Simulation summary

According to PET-OMat-S (machine-learned potential), RuNi2Cu in R3m has an atomic volume of 12 Å³/atom.
At the r²SCAN level, Rb2TeBrCl3I2 in Cm shows an atomic volume of 37 Å³/atom.
At the vdW-DF3-opt1 level, Pb2Sn2SSe3 in C2/m shows an atomic volume of 27 Å³/atom.
According to r2SCAN+D3(BJ), Ga3AlBAs5 in Imm2 has an atomic volume of 21 Å³/atom.
At the MACE-MPA-0 (machine-learned potential) level, TaCo2Ni in R-3m shows an atomic volume of 12 Å³/atom.
At the r2SCAN+D3(BJ) level, DySI in Pmmn (remark: not the ground state) shows an atomic volume of 34 Å³/atom.
According to PET-OMAD-S (machine-learned potential), ordered KAlSe0.5S0.5Te in C2 has an atomic volume of 31 Å³/atom.
According to PBEsol, Hf5TiN5 in C2/m has an atomic volume of 12 Å³/atom.
At the TM level, rock-salt BaO in Fm-3m shows an atomic volume of 21 Å³/atom.
According to optPBE-vdW, BaIrO4 in C2/c has an atomic volume of 17 Å³/atom.
According to PBEsol, TiWCrCo5 in Amm2 has an atomic volume of 11 Å³/atom.
According to PBEsol, MnAgIn2S4 in I-42m has an atomic volume of 23 Å³/atom.
According to PET-OMAD-S (machine-learned potential), PdPtCu2 in P4/mmm has an atomic volume of 13 Å³/atom.
At the EAM (force field) level, ZrNiAuAl in P-3m1 shows an atomic volume of 18 Å³/atom.
According to PET-OMat-S (machine-learned potential), GdCoSi3 in Fmm2 has an atomic volume of 16 Å³/atom.
At the PET-OMAD-S (machine-learned potential) level, Ta2Pd4Ag2Hg in Cm shows an atomic volume of 16 Å³/atom.